Task: estimate the r²SCAN result for Rh on InGaAs2(001).
Answer: specific interfacial energy 0.0860 J/m2

Task: estimate the r²SCAN result for Ni$_2$Si on CdS(0001).
Answer: specific interfacial energy 1.38 J/m2

Q: What does r²SCAN give for Cr on Cd2SeTe(110)?
A: The specific interfacial energy is 1.56 J/m2.

Task: estimate the r²SCAN result for PdSi on CdSe(10-10).
Answer: specific interfacial energy 0.739 J/m2

Q: What does r²SCAN give for Zn on Si(001)?
A: The specific interfacial energy is 0.855 J/m2.

Task: estimate the r²SCAN result for La on In$_2$AsP(110).
Answer: specific interfacial energy -3.69 J/m2

Task: estimate the r²SCAN result for WSi$_2$ on AlSb(110).
Answer: specific interfacial energy 1.84 J/m2

Q: What does r²SCAN give for Na on InAs(110)?
A: The specific interfacial energy is -0.962 J/m2.